DFT results

compound, symmetry, case, functional, result
Ga3Hg2Cu3Ge4Te16, P-4, temperature: 300, Boltzmann equation in r²SCAN, "average lattice thermal conductivity at 300 K from the Boltzmann transport equation with r2SCAN 1.44 W/m-K; smallest principal value of the lattice thermal conductivity tensor at 300 K from the Boltzmann transport equation with r²SCAN 1.35 W/m-K; ratio of κ_L in the most conductive direction to that in the least conductive at 300 K (Boltzmann transport, r²SCAN) 1.21; mean ratio of phonon line width to phonon frequency at 300 K (DFT-BTE, r2SCAN) 1.67 %; relative coherence contribution to the lattice thermal conductivity at 300 K (BTE, r2SCAN) 6.79 %"
SF7B, I23, -, "a learned potential, harmonic, on a structure that the potential relaxed and DFT didn't", lowest Γ-point optical phonon frequency from a machine-learned potential (negative if imaginary) 37 1/cm; highest zone-centre mode wavenumber from an ML force field neglecting LO/TO splitting 1205 1/cm; lowest phonon frequency at cell-doubling wavevectors from a machine-learning potential (negative if imaginary) -7 1/cm; MLIP maximum phonon frequency 1229 1/cm